First-principles data

Within r²SCAN with a full core hole, an O atom (neighbours Zn at 2.00 Å (which has 5 O), Ga at 2.00 Å (5 O), Zn at 2.01 Å (4 O), Zn at 2.04 Å (5 O)) in amorphous In-Ga-Zn oxide (In:Ga:Zn = 1:3:2) (defect-free, quenched sample 4, rearranged to a lower form, 1 eV broadening, energy scale calibrated to ZnO's measured peak) (remark: not checked against measurements; a learned potential made the glass) is found to have a X-ray absorption cross-section σ at O K-edge peak 1 of 4 of 0.99 Mb, a σ_abs at O K-edge peak 2 of 4 of 0.80 Mb, an O K-edge NEXAFS cross section at the 3rd of 4 maxima of 0.97 Mb and a σ_abs at the 4th of 4 O K-edge maxima of 0.31 Mb.
Within optB88-vdW//rev-vdW-DF2, fcc VH₂ (remark: not checked against measurements) is found to have a Δ_fH at T = 298 K, harmonic, referenced to V(s) + H₂(g) at p(H₂) = 1 bar of -0.173 eV per atom.
a theta-Al₂O₃ (100) slab model (space group C2/m, 6 cation layers, no substrate) (11.8 × 2.9 × 5.6 Å cell setting, +2% equibiaxial strain, adsorbate-free) was studied in r²SCAN+rVV10 (remark: not checked against measurements), where its mean cation–anion bond length in cation layer 1 (numbered from the surface, average of the two faces) equals 1.854 Å, its mean cation–anion bond length in cation layer 2 (numbered from the surface, average of the two faces) equals 1.860 Å and its mean cation–anion bond length in cation layer 3 (numbered from the surface, average of the two faces) equals 1.861 Å.
One CO2 molecule in bond-switching model of amorphous SiO₂ at normal density (at one cell's bottleneck, in a ring of 8 Si and 8 O atoms, centred 2.42 Å from the nearest atom of the undisturbed glass, closest contact O to O 2.63 Å, at the transition state) was studied in r²SCAN+rVV10 (remark: the glass is a bond-switching model), where its harmonic wavenumber ν̃ of the highest-frequency guest mode in a rigid glass matrix equals 2420 cm-1, its harmonic vibrational frequency of the guest's 2nd highest mode with the glass atoms frozen equals 1350 cm-1, its 3rd highest harmonic frequency of the guest (host atoms fixed) equals 640 cm-1, its 4th highest harmonic eigenfrequency of the guest with the glass immobilised equals 630 cm-1, its 5th highest harmonic eigenfrequency of the guest with the glass immobilised equals 240 cm-1 and its 6th highest harmonic eigenfrequency of the guest with the glass immobilised equals 160 cm-1.